Calculated properties

Within PET-OMat-S (machine-learned potential), Ti4CoAl3 [Cm] (biaxial ε_∥ = -1%, (001) plane) is found to have a ΔE vs. the undeformed cell of 1.409 meV/atom and a mean biaxial stress (tension positive) of -1.393 GPa.
Within r²SCAN+D4, 3R-LaCuO2 (biaxial ε_∥ = +0.8%, (10-10) plane) is found to have a ΔE vs. the undeformed cell of 1.371 meV/atom and a mean biaxial stress (tension positive) of 1.522 GPa.